Simulation summary

r2SCAN gives an O atom (bonded to 1 In and 2 Ga; to 1 In and 3 Ga without the defect; 2.11 Å from the defect) at an O vacancy (charge 0; the missing O was bonded to 3 Ga; nearest metals Ga at 1.6 Å, Ga at 2.0 Å, Ga at 2.1 Å, In at 3.3 Å and Ga at 3.4 Å) in amorphous In-Ga-O with In:Ga = 1:2 (remark: such values missed their lab check; a learned potential made the glass; includes a lasting rearrangement of the glass) a ¹⁷O NMR quadrupolar coupling parameter C_Q of 2.57 MHz and a η (EFG) of 0.55.
HSE06 on r2SCAN geometries predicts that an O atom (bonded to 2 In and 2 Zn at 1.95 to 2.25 Å) in amorphous indium gallium zinc oxide with an atomic ratio of In:Ga:Zn = 1:1:2 (melt-quench model no. 8, without defects) (remark: such values missed their lab check; a learned potential made the glass) has a ¹⁷O NMR quadrupolar coupling parameter C_Q of 2.31 MHz.
HSE06 on r2SCAN geometries predicts that an O atom (bonded to 2 Ga and 2 Zn; 3.19 Å from the defect) at interstitial H (charge +1; as a hydroxyl; nearest metals Zn at 2.4 Å, Zn at 2.5 Å, Zn at 2.6 Å, Zn at 3.2 Å and Zn at 3.2 Å) in amorphous Ga-Zn-O with Ga:Zn = 1:2 (remark: such values missed their lab check; a learned potential made the glass) has a ¹⁷O NMR quadrupolar coupling parameter C_Q of 3.91 MHz.
LAK on r2SCAN geometries predicts that an O atom (neighbours Ga at 1.87 Å (which has 4 O), Ga at 1.92 Å (4 O), In at 2.33 Å (6 O), In at 2.34 Å (5 O); 2.58 Å from the defect) at an O vacancy (charge +2; the missing O was bonded to 2 In and 2 Ga; nearest metals Ga at 2.2 Å, Ga at 2.3 Å, In at 2.3 Å, In at 2.4 Å and Ga at 3.6 Å) in amorphous In-Ga-O with In:Ga = 3:1 (remark: such values missed their lab check; a learned potential made the glass) has a ¹⁷O NMR quadrupolar coupling parameter C_Q of 3.34 MHz and a η (EFG) of 0.12.